compound & case & method & remark & shortest W–W bond [Å] & W-W bond length (max) [Å] & length of the shortest tungsten–fluorine bond to the adsorbate [Å] & longest W–F bond length to the adsorbate [Å] \\
\hline
W(110) (clean surface) & surface W atom (bonded to 10 W, and to 2 F of the adsorbate; 0.1 Å above the adsorbate-free surface's top heavy atom; one of 2 alike) beside reacted SF4 (split into S (on W) and 4 × F (on W)), coverage 0.88 per nm² & r2SCAN+rVV10 & other products may be lower & 2.57 & 3.33 & 2.11 & 2.50 \\